According to r²SCAN, against HSE06's band edges, interstitial cadmium in SrMg<sub>2</sub>O<sub>3</sub> [#71] has a donor ionization energy of 2.04 eV, an acceptor charge transition level referenced to the VBM of 4.49 eV and a depth ΔE of the deepest defect level from the closer of E<sub>c</sub> and E<sub>v</sub> of 2.10 eV.
At the r2SCAN level, Ba<sub>5</sub>Bi<sub>2</sub>O<sub>2</sub> [#62] shows a modulus of rigidity (G) of 15 GPa and a Young's modulus (Y) of 39 GPa.